Q: What does HSE06@PBE give for an Al3P2As(100) slab (I-4m2, no. 119) (film 9.9 angstroms in thickness)?
A: The theoretical smallest direct gap is 1.823 eV.

Task: estimate the r2SCAN result for TaNbN2 (P-6, no. 174).
Answer: theoretical band gap 0.0 eV

Q: What does PBEsol give for a rutile CrO2(100) slab (P42/mnm, no. 136) (film 8.8 angstroms in thickness)?
A: The density of states within about 0.2 eV of the Fermi level is 0.373 states/eV per atom, the spin polarisation near the Fermi level is 99.88 % and the largest spin moment on one atom is 2.212 μB.

Task: estimate the r2SCAN result for Fe3Ni5B4 (Pm, no. 6) (remark: doubtful: it includes the strain energy of another functional's geometry).
Answer: formation energy -0.2 eV/atom